Computed values

r2SCAN meta-GGA gives HfZnLaAs3 [#11] a lattice constant a of 8.073 Å, a lattice constant b of 3.971 Å and a lattice constant c of 8.939 Å.
HSE06 hybrid DFT gives the IrTaO4 (001) surface [#12] (12.7-Å-thick slab) an electron affinity of 3.13 eV.
DFT (PBEsol) predicts that the Co4MoNb (10-10) surface [#164] (4.0-Å-thick slab) (remark: doubtful) has a net moment of 0.38 μB/atom.
HSE06 hybrid DFT predicts that the CuRuSr2O6 (100) surface [#87] (7.9-Å-thick slab) has an ionization energy of 5.42 eV.
HISS predicts that the NbRhO4 (001) surface [#13] (12.8-Å-thick slab) (remark: doubtful: it includes the strain energy of another functional's geometry) has a surface energy of 1.68 J/m2.
HISS predicts that a (010)-oriented slab of BiSb3Te6 (slab thickness of about 8 Å, indexed in the ordered cell, Te atoms nearest the surface replaced with Se) has an electron affinity of 4.26 eV.
MACE-MPA-0 (machine-learned potential) predicts that AlSiP3 [Pnma] has an energy of formation of -0.27 eV/atom.
HSE06 hybrid DFT predicts that the GdMg3 (110) surface [#225] (5.1-Å-thick slab) (remark: not the ground state) has a work function of 3.41 eV.
SOGGA gives the NiFeMn2 (100) surface [#119] (5.2-Å-thick slab) (remark: doubtful) a work function of 4.54 eV.
vdW-DF-cx predicts that the (110) surface of Pd8Zn2Sb [C2/m] (11.6 Å film) has a work function of 4.55 eV.
MACE-MPA-0 (machine-learned potential) predicts that La4AgPdNi6As8 [I-42m] has a bulk modulus of 99 GPa.
SevenNet-0 (machine-learned potential) gives GaCu3Au3 [#176] a volume of 15.3 Å³/atom.
DFT (PBEsol) predicts that Ni_Ga (site 1 of 2) in Ga2Mg3Si3N8 [#81] (1-in-4 replacement) has a calculated gap between filled and empty levels of 0.572 eV.
r²SCAN+SOC predicts that neutral V_Ca in AlGa3Pt4Ca2 [#115] (30-atom supercell) has a density of states within about 0.4 eV of the Fermi level of 0.389 states/eV per atom.
DFT (PBEsol) predicts that As_P in olivine-type cobalt(III) phosphate (x_As = 12.5%) (remark: not the ground state; doubtful: the moment doesn't fit the electron count, so bands are partly filled on this k-mesh) has a calculated gap between filled and empty levels of 0.000 eV.
DFT-LDA gives neutral O_i in rock salt cadmium monoxide (32-atom host supercell, O-rich regime) (remark: doubtful: it includes the strain energy of another functional's geometry) a defect formation energy of 0.67 eV.